formula	space group	system	method	cell volume per atom [Å3/atom]
ordered CdS0.6Te0.4	I-4m2	-1.5% uniaxial strain along [001]	HSE06	29.0